* Sr2Al2O5 in P4/mmm: r2SCAN (remark: doubtful) hole mass (harmonic mean over directions) 0.984 m_e
* Ti5WRu4 in #123: vdW-DF3-opt2 density of states within about 0.2 eV of the Fermi level 0.481 states/eV per atom
* Pd3Cd in #221: r2SCAN elastic constant C44 62.51 GPa, Poisson's ratio (Hill average) 0.389, longitudinal speed of sound in a polycrystal 4.250 km/s, transverse speed of sound in a polycrystal 1.809 km/s, elastic Debye temperature 241.8 K
* Rb2AgNiF6 in #225: AM05 calculated band gap 0.00 eV
* BaMg6Li2Au2 in #38: r2SCAN density 4.460 g/cm³, mean distance to the nearest neighbour 2.831 Å, lattice constant a 4.477 Å, lattice constant b 8.105 Å, lattice constant c 14.18 Å, mean distance from the Li site to its 8 nearest neighbours 2.967 Å
* WMoRuNi in Pmm2: PBEsol volume 13.7 Å³ per atom
* C10H12P2O4 in P-1: rVV10 hole mass (harmonic mean over directions) 2.192 m_e
* InZrN2 in #74: MACE-MPA-0 (machine-learned potential) bulk modulus 152 GPa
* TiIrSi in #62: MGGAC density of states within about 0.4 eV of the Fermi level 0.595 states/eV per atom
* Ir3Si2 in #164, -1% biaxial strain in the (0001) plane: r2SCAN strain normal to the (0001) plane 1.455 %
* NbMo5 in #164: rev-vdW-DF2 density of states within about 0.2 eV of the Fermi level 0.537 states/eV per atom
* BaSnO3 in #148, at 15 GPa: HSE06 calculated smallest direct gap 5.312 eV [expt.: BaSnO3 (Pm-3m) at ambient pressure: smallest direct gap 3.5 eV (single crystal, onset of direct absorption, approximate, ellipsometry)]
* Ba2RuZnO6 in #139, on the lattice of Sr2RuZnO6: PBEsol bulk modulus 191 GPa
* LiMgPtPb in #216: MACE-MPA-0 (machine-learned potential) (remark: without LO-TO splitting) top optical phonon 293 cm⁻¹
* V3GeN in #63, +3.6% biaxial strain in the (001) plane: PBEsol volume 12.0 Å³ per atom
* In9SnBi2 in P4/mmm: PBEsol lattice constant a 4.563 Å, lattice constant c 15.47 Å, density 8.094 g/cm³, mean distance to the nearest neighbour 3.226 Å